DFT results

With B3LYP-D4/C-PCM with 12 explicit outer waters, we obtain for Bi(C3H4N2)2(H2O)6³⁺ (aq) (dodecahedral, singlet, ligand bound by 2 ring N, protonated at ring N ×2; ligand, in any protonation state: pyrazole) an average Bi–N(ring) bond length of 2.500 angstrom, a mean bond length ⟨Bi–Ow⟩ of 2.570 angstrom, a number of solute–outer water hydrogen bonds with the solute as donor of 12 and a number of hydrogen bonds accepted from outer-sphere water molecules of 3.